DFT results

Compound & Space group & System & Functional & Remark & Result \\
\hline
monoclinic ZrGe$_3$O$_8$ & P2/m, no. 10 & - & PBE & doubtful & m$_e$* 0.27 m_0 \\
CoPtNi2Si4 & Pm & -2% biaxial strain in the (001) plane & r2SCAN & - & maximum first-shell bond length around silicon 2.563 angstrom; perpendicular strain ε$_⊥$ along the (001) normal 1.805 % \\
rhombohedral NaLiNb$_2$O$_6$ & R3, no. 146 & -2.4% equibiaxial strain in (0001) & PET-OMat-S (machine-learned potential) & - & average volume per atom 11.6 Å3/atom \\
rhombohedral RuPt$_2$NiSi$_2$ & R$\bar{3}$m, no. 166 & - & LDA & - & average volume per atom 14.3 Å3/atom \\
Li6VCr2F18 & P-3m1 & - & PBE+U & - & lattice parameter a 8.713 angstrom; cell parameter along the c axis 4.488 angstrom \\
Pb2HfTiO6 & P4mm & -1.5% biaxial strain in the (100) plane & MACE-MPA-0 (machine-learned potential) & - & average volume per atom 13.7 Å3/atom \\
rhombohedral BaHfH$_6$ & R$\bar{3}$m, no. 166 & under 3 GPa pressure & PET-OMAD-S (machine-learned potential) & - & average volume per atom 8.5 Å3/atom \\
Te-I & - & -4.5% [1$\bar{1}$00] uniaxial strain & r²SCAN+D4 & - & lowest zone-center optical phonon frequency (negative if imaginary) 83.42 cm^-1 \\
CdBi$_2$SnS$_6$ & - & nanosheet & r2SCAN & - & calculated E$_g$ 1.18 eV \\
NiAs-type AlP & - & - & PBEsol & - & electronic DOS g(E$_F$) 0.172 states/eV per atom; Fermi velocity averaged over the Fermi surface 5.798 10⁵ m/s; ΔE relative to the WZ phase 166.5 meV per atom \\
orthorhombic SnRuSe$_4$ & Cmmm, no. 65 & at the lattice parameters of PbRuSe$_4$ & PBEsol & - & calculated E$_g$ 0.00 eV \\
MgZnO2 & P3m1 & +1.5% biaxial strain in the (0001) plane & MACE-MPA-0 (machine-learned potential) & without LO-TO splitting & highest-frequency Γ mode without LO–TO splitting 492 cm^-1 \\
tetragonal Ta$_3$Si$_5$ & P4/mmm, no. 123 & under 15 GPa pressure & PBE & - & near-Fermi-level density of states (DOS, window half-width ≈ 0.2 eV) 0.738 states/eV per atom \\
KMg2Se2 & I4/mmm & at 1.5 GPa & PBE & - & near-Fermi-level density of states (DOS, window half-width ≈ 0.2 eV) 0.501 states/eV per atom \\
tetragonal InGa$_2$N$_3$ & I$\bar{4}$m2, no. 119 & +2% equibiaxial strain in (001) & PBEsol & - & average volume per atom 12.8 Å3/atom \\
rhombohedral LuWAs$_3$ & R$\bar{3}$c, no. 167 & under 2 GPa pressure & SCAN & - & near-Fermi-level density of states (DOS, window half-width ≈ 0.2 eV) 0.595 states/eV per atom \\